bare Cu(111) versus β-Si3N4(0001) with 6.0 OH and 6.0 NH per nm², initial uptake of (cyclopentadienyl)trimethoxohafnium with no inhibitor, precursor at 10 Pa | transition-state theory on rev-vdW-DF2//r2SCAN+rVV10 (no better than guessing on published processes) (remark: this method missed its lab check on sticking probabilities; first steps on ideal surfaces, not a film's selectivity; the slab has a lower form; this approach missed its lab check on selectivity) | log₁₀ of the uptake-rate ratio of Cu(111) to hydroxylated Si3N4 at 150 °C: -7.1 | log₁₀ of the uptake-rate ratio of Cu(111) to hydroxylated Si3N4 at 250 °C: -5.7